Simulation summary

1. gas-phase reaction SbBr3 + H2O → SbBr2(OH) + HBr: transition-state theory on ωB97M-V//PBE0-D3(BJ) (remark: not checked against measurements; the saddle lies below the separated products; the barrier from the reactants' complex may be much higher) log10 of the pseudo-first-order rate constant in s⁻¹ at 100 Pa of co-reactant and 200 °C -2.7, log10 of the pseudo-first-order rate constant in s⁻¹ at 100 Pa of co-reactant and 300 °C -1.7, log10 of the pseudo-first-order rate constant in s⁻¹ at 100 Pa of co-reactant and 400 °C -1.0